At the DFT-r2SCAN level, TaMnFe [Cmcm] shows a largest atom-resolved magnetic moment of 2.42 Bohr magnetons, a magnetic polarization J of 0.00 T, a Fermi-level spin polarization magnitude of 0.0 % and a ferromagnetic stabilization energy relative to the lowest competing magnetic order of -21 meV per magnetic atom.